beta1-NiZn (P4/mmm); PBEsol; elastic stiffness coefficient c13 155.3 GPa; elastic stiffness coefficient c33 201.3 GPa; elastic stiffness coefficient c44 122.3 GPa; polycrystalline Poisson's ratio ν (Hill average) 0.315; longitudinal wave speed c_L in a polycrystal 5.473 km s⁻¹; S-wave velocity of the polycrystalline material 2.844 km s⁻¹
monoclinic HfZr₂N₃ (Cm), +2.4% uniaxial strain along [001], other dimensions held; PBEsol; mean density of states in a window of roughly ±0.4 eV centred on E_F 0.264 states/eV per atom; strain energy 8.998 meV atom⁻¹; uniaxial stress (+ tensile, − compressive) 9.962 GPa
trigonal Ga₅AlP₄As₂ (P3m1); PET-OMat-S (machine-learned potential); volume 22.2 Å³ per atom
monoclinic ordered Na₀.₅Li₀.₅Ta₀.₅Nb₀.₅O₃ (C2); PBE; density 4.964 g/cc; average distance from each atom to its closest neighbor 2.004 Å; unit cell dimension a 5.179 Å; b lattice parameter 9.744 Å; unit-cell parameter c 5.373 Å; lattice angle β of the conventional cell 99.45 deg